First-principles data

## YbNi₂Si₂ (I4/mmm), Ag-for-Ni substitution, 1 in 10
PBEsol results
remark: doubtful: the average over energy may be far from the value at the Fermi level itself, and can even change the other way
density of electronic states g(E) within roughly 0.4 eV on either side of the Fermi level: 2.567 states/eV per atom

## SrAgO2 (P4/mmm)
PBEsol results
remark: doubtful: it relaxed to a cell whose proportions differ from the given one's by over 8%
bulk modulus B: 106 GPa

## MoSi2-type Ti2Pd (I4/mmm), Au substituting for Pd, 1 in 9
HSE06 results
density of electronic states g(E) within roughly 0.4 eV on either side of the Fermi level: 0.512 states/eV per atom

## Pd₃Ni₄Ge₄ (Imm2), Si-for-Ge substitution (9-fold site), 1 in 12
r2SCAN results
substitution energy E_sub: -0.60 eV

## Ti₃CrCN₃ (R3m)
WC results
density of electronic states g(E) within roughly 0.4 eV on either side of the Fermi level: 0.349 states/eV per atom
spin polarization near the Fermi level: -3.51 %
largest local magnetic moment (spin contribution): 2.144 μB

## Ba₂PdSe (R3̄m)
PBEsol results
formation energy: -1.15 eV per atom

## ordered In₀.₁₂₅Ga₀.₈₇₅As (Pm), neutral antisite In on the Ga sublattice (site 2 of 7), 32-atom cell, from the pure elements
PBEsol results
formation enthalpy: 0.33 eV

## ordered Zr₂.₅Ti₂.₅Ge₃ (Amm2)
PBEsol results
density of electronic states g(E) within roughly 0.4 eV on either side of the Fermi level: 0.634 states/eV per atom

## FeCoPt₃Ni₄ (Cm)
PET-OMat-S (machine-learned potential) results
volume per atom: 12.6 Å³/atom

## fluorite-type AuIn₂, Cr-for-Au substitution, 1 in 8
HISS results
density of electronic states g(E) within roughly 0.4 eV on either side of the Fermi level: 0.270 states/eV per atom
spin polarization near the Fermi level: -2.35 %
M_tot per cell: 4.477 μB
largest local magnetic moment (spin contribution): 4.237 μB

## RhGa3 (P42/mnm), (100) surface, 12.9 Å film
HSE06 results
density of electronic states g(E) within roughly 0.2 eV on either side of the Fermi level: 0.297 states/eV per atom

## Ca₂MgCu₂ (P3̄m1), neutral missing Ca atom, 30-atom cell, from the pure elements
r2SCAN results
remark: doubtful
formation enthalpy: 1.82 eV

## B2 ruthenium monosilicide, Rh-for-Si substitution, 1 in 16
MS-PBEl results
substitution energy E_sub: 2.20 eV

## CdO (cadmium oxide), (110)-oriented film, about 11 Å thick, with Hg for the outermost Cd
r2SCAN results
work function Φ: 5.28 eV

## Ni₂PtAgCu₄ (Pmm2)
optPBE-vdW results
volume per atom: 13.1 Å³/atom

## La₃Cu₂Zn (P4/mmm)
PBEsol results
formation energy: -0.14 eV per atom

## Y2Pt3ZnGa4 (P-4m2), neutral Ga vacancy (site 3 of 3), 30-atom cell, from the pure elements
BEEF-vdW results
remark: doubtful: it includes the strain energy of another functional's geometry
formation enthalpy: 0.76 eV

## ZnCdMnNbO₆ (P1)
PBEsol results
net magnetization: 0.40 Bohr magnetons per atom

## Zr2NbTi3Ge2Si (Amm2)
PET-MAD-S 1.6 (machine-learned potential) results
volume per atom: 17.4 Å³/atom

## NbOI3 (C2), Br substituting for I (site 3 of 3), 16.7% Br
r2SCAN results
calculated largest Eg near the Fermi energy: 1.007 eV
calculated HOMO-LUMO gap: 1.007 eV

## PbHfO3 (R-3), (10-11) surface, 13.9 Å film
SOGGA results
remark: doubtful: it includes the strain energy of another functional's geometry
surface energy: 0.94 J/m2

## Rh3Cu (R-3m), (11-20) surface, 4.0 Å film
BEEF-vdW results
work function Φ: 4.57 eV

## ordered Hf₀.₅Zr₀.₅STe, neutral missing Hf atom in a sheet, 36-atom cell
HSE06 results
work function Φ: 6.15 eV

## ScMo₂Al₄(101) slab (I4/mmm), 4.1 Å film
r2SCAN results
density of electronic states g(E) within roughly 0.2 eV on either side of the Fermi level: 0.687 states/eV per atom